First-principles data

Q: What does rev-vdW-DF2 give for adsorbed Ta(CH3)Cl on Si-terminated TaSi2(10-12)?
A: The q_Bader(ads) is 0.31 e, the change in work function due to adsorption of one adsorbate per 1.53 nm² is -0.10 eV and the largest harmonic frequency of the adsorbed species is 2988 cm⁻¹.

Q: What does rev-vdW-DF2 give for Au_3 supported on single-layer h-BN (adsorption only, no surface reaction) (remark: the same calculation in r2SCAN+rVV10 missed its lab check; the flat form may be barely stable, or a saddle; the flat form isn't level)?
A: The energy of the heaped or upright form less the flat-lying form is -0.31 eV.

Task: estimate the rev-vdW-DF2 result for the band of the rock of CH3 bonded to N (the 4th highest in wavenumber of 4 such; one mode per cell) at the reacting site after the step N-H* + SiMe2(NMe2)2 → N-SiMe2(NMe2)* + HNMe2 on NH2/NH-terminated β-Si3N4(0001) (6.0 NH2 nm⁻², 6.0 NH nm⁻²) (computational cell 1.5 nm² in area) (remark: not checked against measurements; the product may have lower forms).
Answer: IR band intensity per simulation cell (electric field along the surface normal) 0.2 km/mol

Task: estimate the r2SCAN+rVV10 result for polar orthorhombic (space group No. 29) Hf0.5Zr0.5O2 co-substituted with Y (6.25% of cation sites) and Ge (3.12% of cation sites) plus compensating O-site vacancies (1.56% of O sites) (zero external stress, random alloy modelled by one Zr15Hf14Y2GeO63 SQS).
Answer: effective coordination of Y atoms 6.7, average bond distance of Y to its bonded neighbors 2.264 Å, effective coordination of Hf atoms 6.6, average bond distance of Hf to its bonded neighbors 2.128 Å, effective coordination of Zr atoms 6.6 and average bond distance of Zr to its bonded neighbors 2.140 Å